- Ni1 Pt5 (space group P-62m, no. 189), (10-10) surface plane, slab thickness = 12.2 Å: DFT (PBEsol) mean nearest-neighbour distance 2.614 angstrom, film thickness t from the outermost nuclear positions 10.68 angstrom, shortest interatomic distance d_min 2.570 angstrom
- YRhZn4 (space group F-43m): SOGGA compression modulus 128 GPa
- C1 Cr1 Mn2 (space group Cmcm, no. 63), neutral V(C), 24 atoms per supercell: hybrid DFT (HSE06) density of states within about 0.4 eV of the Fermi energy 0.556 states/eV per atom
- Co1 Ni2 Si3 V3 (space group P3m1, no. 156): SOGGA (remark: doubtful: it includes the strain energy of another functional's geometry) formation energy per atom -0.15 eV per atom
- In3SbTe2 (IST) (space group Immm, no. 71), (100) surface plane, slab thickness = 4.3 Å: MACE-MPA-0 (machine-learned potential) surface energy σ 0.18 J/m2
- Cl1 Sb1 Te1 (space group P3m1, no. 156), neutral Te(Cl), 27-atom cell, μ_i = μ_i(pure element): DFT-LDA (remark: doubtful: it includes the strain energy of another functional's geometry) defect formation energy 1.70 eV
- Au1 Ge2 In3 Sr3 (space group P31m, no. 157), neutral V(Sr), 27 atoms per supercell: hybrid DFT (HSE06) density of states within about 0.4 eV of the Fermi energy 0.295 states/eV per atom
- PdNi2Si4 (space group R-3m), (11-20) surface, 9.1 Å film: vdW-DF-cx density of states within about 0.2 eV of the Fermi energy 0.312 states/eV per atom
- Al3 Ca2 Pt1 (space group P6_3/mmc, no. 194), neutral B(i), 36-atom cell, μ_i = μ_i(pure element): PET-OMAD-S (machine-learned potential) defect formation energy 1.94 eV
- Au2 Ga1 Mn1 (space group Fm-3m, no. 225), Cd(Ga), 1 out of 8: DFT (PBEsol) substitution energy E_sub 0.06 eV
- B1 sodium hydride: r2SCAN+D3(BJ) polycrystalline longitudinal sound velocity 6.205 km s⁻¹, transverse elastic wave velocity in the polycrystal 3.965 km s⁻¹, elastic Debye temperature θ_D 546.9 K
- 4H-PbI2 (space group P63mc), sheet, 3 layers: r2SCAN+rVV10 VBM depth below vacuum 6.53 eV
- Ag1 Bi1 Se3 Sr1 (space group P2_1/m, no. 11), neutral V(Se) (next to 1 Ag, 2 Bi and 3 Sr), 24 atoms per supercell: optB86b-vdW theoretical largest energy gap near the Fermi level 1.050 eV, theoretical gap between the highest occupied and lowest unoccupied levels 1.050 eV
- Cu1 Ni3 (space group R-3m, no. 166), (11-20) surface plane, slab thickness = 6.2 Å: BEEF-vdW work function φ 4.73 eV
- Ga1 Rh6 Sc5 (space group Immm, no. 71): TPSS density of states within about 0.4 eV of the Fermi energy 0.340 states/eV per atom
- CsNiF3 (cesium nickel fluoride) (space group R3m, no. 160), Sb(Ni) (site 1 of 2), 1 out of 6: DFT (r2SCAN) cell parameter a 6.178 angstrom, unit-cell parameter c 24.11 angstrom, average of the 6 shortest interatomic distances from the doping site 2.207 angstrom, atomic volume change ΔΩ/Ω_0 9.581 %
- AuCu5Sn6 (space group P-31m), (11-20) surface, 10.8 Å film: DFT (PBEsol) work function φ 4.37 eV
- HfZr2Fe4Co5 (space group P1): PET-OMat-S (machine-learned potential) transverse elastic wave velocity in the polycrystal 2.574 km s⁻¹, elastic Debye temperature θ_D 359.1 K
- RuIr3 (space group I4/mmm), Fe substituting for Ir (site 2 of 2), 1 in 24: SevenNet-l3i5 (machine-learned potential) substitution energy E_sub 0.16 eV
- Nb8 Sn1 (space group I4/mmm, no. 139), (100) surface plane, slab thickness = 9.8 Å: DFT (r2SCAN) surface energy σ 2.62 J/m2
- Co1 Ir1 Zn1 Zr1 (space group F-43m, no. 216), (110) surface plane, slab thickness = 10.8 Å: DFT (r2SCAN) density of states within about 0.2 eV of the Fermi energy 0.627 states/eV per atom
- Cd3 Hg2 S3 Se2 (space group C2, no. 5): DFT (PBEsol) (remark: doubtful: the gap is so narrow that the bands may be crossed or inverted) theoretical E_g^dir 0.143 eV
- Ge2 Ni2 Zr1 (space group P4/nmm, no. 129), (100) surface plane, slab thickness = 5.7 Å: DFT (PBEsol) surface energy σ 1.75 J/m2
- ordered GaAs0.4Sb0.6 (space group I-4m2, no. 119), (100) surface plane, slab thickness = 8.4 Å: r2SCAN+rVV10 surface energy σ 0.70 J/m2